Simulation summary

Compound & Space group & Functional & Result \\
\hline
RbY(SO4)2 & P-3 & r2SCAN shifted to the HSE06 gap & refractive index at 589 nm (across c) 1.56; refractive index at 589 nm (along c) 1.57 \\
Sr3Au2Zn2P4 & P-3m1 & HSE & calculated band gap with spin-orbit coupling 0.00 eV \\
RbY2Cu3S5 & Cmcm & r2SCAN shifted to the HSE06 gap & refractive index at 589 nm (along a) 2.73; refractive index at 589 nm (along b) 2.76; refractive index at 589 nm (along c) 2.87 \\
C18H38Cl4CrO4Zn2 & P-1 & r2SCAN+rVV10 & elastic constant (C45) -1.3 GPa; elastic constant (C46) -0.6 GPa; elastic constant (C56) -0.4 GPa \\
LuOCl & R-3m & r2SCAN+SOC & valence spin splitting 0.00 meV; valence spin splitting coefficient α 0.00 eV Å; conduction spin splitting 0.00 meV; conduction spin splitting coefficient α 0.00 eV Å \\
Ti2Ni2GaSb & I-42d & r²SCAN & electron mass (in the ab plane) 0.92 m_e; electron mass (along c) 1.1 m_e \\
C15H15NO & P2_1 & r2SCAN+rVV10 & electron density of states mass 4.2 m_e; effective density of conduction states at 300 K 2.1e+20 per cm³; distance to the next conduction band 0.00 eV; hole mass 13 m_e; hole density of states mass 12 m_e; effective density of valence states at 300 K 1e+21 per cm³ \\
RbAgNpSe3 & Cmcm & r2SCAN+rVV10 & mean electron effective mass 4.00 electron masses \\
SrPtZn & P4/nmm & r²SCAN & quadrupole coupling size (Zn) 1.54 MHz; highest NQR line (Zn) 0.463 MHz \\
Rh4Pb5 & Fmmm & r²SCAN & permittivity at 633 nm (ε1) -4.5; permittivity at 633 nm (ε2) 22 \\
BaLaAgTe2S & Cmcm & r2SCAN+rVV10 & mean Bader basin volume (Ag) 21.8 Å³; mean Bader basin volume (Ba) 27.8 Å³; mean Bader basin volume (La) 22.1 Å³; mean Bader basin volume (Te) 42.3 Å³; mean Bader basin volume (S) 28.5 Å³ \\
Hf6CuIn2 & P-62m & r²SCAN & interband ε2 (3 eV) 10; interband ε2 (5 eV) 8.8 \\
LiPtCd2 & Fm-3m & r²SCAN & permittivity at 633 nm (ε1) -14; permittivity at 633 nm (ε2) 5.5 \\
NiRhZnAl & F-43m & r²SCAN & absorption of a small sphere in water (400 to 700 nm) 21 μm²/μm³; absorption of a small sphere in water (700 to 1350 nm) 7.1 μm²/μm³ \\
YZnGe2 & I4/mmm & r²SCAN & volume 19.4 Å³ per atom \\
Dion–Jacobson CsBiNb2O7 & - & r²SCAN & volume 15.6 Å³ per atom \\
Ba3PtAs & P2_1/c & r2SCAN+rVV10 & mean Bader basin volume (Ba) 31.2 Å³; mean Bader basin volume (Pt) 40.0 Å³; mean Bader basin volume (As) 43.4 Å³ \\
Cr & Pm-3n & r²SCAN & electrons per atom (filled shells, Cr 3d) 5.2; band centre from the Fermi level (filled shells, Cr 3d) -2.23 eV \\
Sc2AgAl2 & C2/m & r²SCAN & unscreened plasma energy of free electrons 2.84 eV; least unscreened plasma energy over polarisations 2.52 eV; lowest plasmon 13.19 eV; plasmonic quality −ε1/ε2 at 633 nm 0.38; sunlight absorbed by an opaque piece 42 %; daylight through a 10 nm film 37 % \\
Mg2CoF6 & R3 & r2SCAN+U & electrons per atom (filled shells, Co 3d) 7.1; band centre from the valence band top (filled shells, Co 3d) -2.06 eV; electrons per atom (filled shells, F 2p) 5.8; band centre from the valence band top (filled shells, F 2p) -3.80 eV \\
Zr6In2H & Fm-3m & r²SCAN & absorption of a small sphere in water (400 to 700 nm) 15 μm²/μm³; absorption of a small sphere in water (700 to 1350 nm) 4.8 μm²/μm³ \\
BaAg3In2 & Cmcm & r²SCAN & states at the Fermi level per eV per atom of its element (Ba 5d) 0.91; states at the Fermi level per eV per atom of its element (Ag 4d) 0.058; states at the Fermi level per eV per atom of its element (In 5s) 0.073; states at the Fermi level per eV per atom of its element (In 5p) 0.62 \\
Y2Pd21Si6 & Fm-3m & r²SCAN & permittivity at 633 nm (ε1) -5.3; permittivity at 633 nm (ε2) 20 \\
MnPd5P & P4/mmm & r²SCAN & formation energy -0.53 eV per atom \\